Calculated properties

| formula | symmetry | theory | result |
|---|---|---|---|
| tetragonal NSb₂Sc₄ | I4/mmm | DFT (r2SCAN) | free-carrier plasma frequency 3.07 eV; rms Fermi velocity ⟨v_F²⟩^(1/2) 3.08 ×10⁵ m/s; ρλ 17.6 ×10⁻¹⁶ Ω m²; lowest free-carrier plasma energy 2.52 eV; Drude plasma energy (maximum over directions) 3.31 eV; electrical resistivity times electron mean free path (ρ·λ) for transport along the best axis 15.4 ×10⁻¹⁶ Ω m² |
| orthorhombic CuPd₆Ti₅ | Immm | DFT (r2SCAN) | free-carrier plasma frequency 2.66 eV; rms Fermi velocity ⟨v_F²⟩^(1/2) 2.30 ×10⁵ m/s; ρλ 19.6 ×10⁻¹⁶ Ω m²; lowest free-carrier plasma energy 2.49 eV; Drude plasma energy (maximum over directions) 2.74 eV; electrical resistivity times electron mean free path (ρ·λ) for transport along the best axis 17.1 ×10⁻¹⁶ Ω m² |
| monoclinic Ba₆HI₃Pt₂ | C2/m | r²SCAN+rVV10 | free-carrier plasma frequency 2.38 eV; rms Fermi velocity ⟨v_F²⟩^(1/2) 3.40 ×10⁵ m/s; ρλ 31.0 ×10⁻¹⁶ Ω m²; lowest free-carrier plasma energy 1.64 eV; Drude plasma energy (maximum over directions) 2.69 eV; electrical resistivity times electron mean free path (ρ·λ) for transport along the best axis 24.2 ×10⁻¹⁶ Ω m² |
| orthorhombic Ir₅Pt | Cmmm | DFT (r2SCAN) | free-carrier plasma frequency 8.07 eV; rms Fermi velocity ⟨v_F²⟩^(1/2) 6.16 ×10⁵ m/s; ρλ 4.99 ×10⁻¹⁶ Ω m²; lowest free-carrier plasma energy 7.44 eV; Drude plasma energy (maximum over directions) 8.56 eV; electrical resistivity times electron mean free path (ρ·λ) for transport along the best axis 4.55 ×10⁻¹⁶ Ω m² |
| monoclinic Au₆NiZn₃ | P2₁/m | DFT (r2SCAN) | free-carrier plasma frequency 5.74 eV; rms Fermi velocity ⟨v_F²⟩^(1/2) 7.47 ×10⁵ m/s; ρλ 11.7 ×10⁻¹⁶ Ω m²; lowest free-carrier plasma energy 5.01 eV; Drude plasma energy (maximum over directions) 6.68 eV; electrical resistivity times electron mean free path (ρ·λ) for transport along the best axis 8.93 ×10⁻¹⁶ Ω m² |
| orthorhombic Al₅LaZn₇ | Imm2 | DFT (r2SCAN) | free-carrier plasma frequency 5.56 eV; rms Fermi velocity ⟨v_F²⟩^(1/2) 7.67 ×10⁵ m/s; ρλ 13.1 ×10⁻¹⁶ Ω m²; lowest free-carrier plasma energy 4.94 eV; Drude plasma energy (maximum over directions) 6.20 eV; electrical resistivity times electron mean free path (ρ·λ) for transport along the best axis 11.2 ×10⁻¹⁶ Ω m² |
| orthorhombic Pt₃Rh₄ | Imm2 | DFT (r2SCAN) | free-carrier plasma frequency 6.22 eV; rms Fermi velocity ⟨v_F²⟩^(1/2) 3.80 ×10⁵ m/s; ρλ 5.31 ×10⁻¹⁶ Ω m²; lowest free-carrier plasma energy 5.70 eV; Drude plasma energy (maximum over directions) 6.97 eV; electrical resistivity times electron mean free path (ρ·λ) for transport along the best axis 4.19 ×10⁻¹⁶ Ω m² |
| trigonal AgMg₆Rh₂ | P-3m1 | DFT (r2SCAN) | free-carrier plasma frequency 5.51 eV; rms Fermi velocity ⟨v_F²⟩^(1/2) 6.40 ×10⁵ m/s; ρλ 11.3 ×10⁻¹⁶ Ω m²; lowest free-carrier plasma energy 5.24 eV; Drude plasma energy (maximum over directions) 5.64 eV; electrical resistivity times electron mean free path (ρ·λ) for transport along the best axis 10.9 ×10⁻¹⁶ Ω m² |
| orthorhombic CrNiPt₃ | Cmcm | DFT (r2SCAN) | free-carrier plasma frequency 3.54 eV; rms Fermi velocity ⟨v_F²⟩^(1/2) 2.79 ×10⁵ m/s; ρλ 12.9 ×10⁻¹⁶ Ω m²; lowest free-carrier plasma energy 2.36 eV; Drude plasma energy (maximum over directions) 4.04 eV; electrical resistivity times electron mean free path (ρ·λ) for transport along the best axis 10.2 ×10⁻¹⁶ Ω m² |
| PtTeCl | P42/mmc | r²SCAN+rVV10 | free-carrier plasma frequency 4.76 eV; rms Fermi velocity ⟨v_F²⟩^(1/2) 9.58 ×10⁵ m/s; ρλ 22.2 ×10⁻¹⁶ Ω m²; lowest free-carrier plasma energy 1.53 eV; Drude plasma energy (maximum over directions) 7.96 eV; electrical resistivity times electron mean free path (ρ·λ) for transport along the best axis 8.55 ×10⁻¹⁶ Ω m² |
| trigonal Bi₂SrZn₂ | P-3m1 | r²SCAN+rVV10 | free-carrier plasma frequency 1.23 eV; rms Fermi velocity ⟨v_F²⟩^(1/2) 5.41 ×10⁵ m/s; ρλ 200 ×10⁻¹⁶ Ω m²; lowest free-carrier plasma energy 0.75 eV; Drude plasma energy (maximum over directions) 1.41 eV; electrical resistivity times electron mean free path (ρ·λ) for transport along the best axis 164 ×10⁻¹⁶ Ω m² |
| tetragonal OPPaTc | P4/nmm | DFT (r2SCAN) | free-carrier plasma frequency 2.09 eV; rms Fermi velocity ⟨v_F²⟩^(1/2) 2.58 ×10⁵ m/s; ρλ 31.6 ×10⁻¹⁶ Ω m²; lowest free-carrier plasma energy 0.91 eV; Drude plasma energy (maximum over directions) 2.47 eV; electrical resistivity times electron mean free path (ρ·λ) for transport along the best axis 22.7 ×10⁻¹⁶ Ω m² |
| hexagonal CaCuSn | P-6m2 | DFT (r2SCAN) | free-carrier plasma frequency 4.89 eV; rms Fermi velocity ⟨v_F²⟩^(1/2) 9.19 ×10⁵ m/s; ρλ 19.9 ×10⁻¹⁶ Ω m²; lowest free-carrier plasma energy 3.59 eV; Drude plasma energy (maximum over directions) 6.78 eV; electrical resistivity times electron mean free path (ρ·λ) for transport along the best axis 11.1 ×10⁻¹⁶ Ω m² |
| TaRh3Al2 | P4/mmm | DFT (r2SCAN) | free-carrier plasma frequency 5.37 eV; rms Fermi velocity ⟨v_F²⟩^(1/2) 7.28 ×10⁵ m/s; ρλ 12.8 ×10⁻¹⁶ Ω m²; lowest free-carrier plasma energy 5.12 eV; Drude plasma energy (maximum over directions) 5.49 eV; electrical resistivity times electron mean free path (ρ·λ) for transport along the best axis 11.5 ×10⁻¹⁶ Ω m² |
| cubic OTi₄Zn₂ | Fd-3m | DFT (r2SCAN) | free-carrier plasma frequency 1.38 eV; rms Fermi velocity ⟨v_F²⟩^(1/2) 1.51 ×10⁵ m/s; ρλ 42.0 ×10⁻¹⁶ Ω m² |
| NaTl-type LiZn | - | DFT (r2SCAN) | free-carrier plasma frequency 8.09 eV; rms Fermi velocity ⟨v_F²⟩^(1/2) 11.0 ×10⁵ m/s; ρλ 8.47 ×10⁻¹⁶ Ω m² |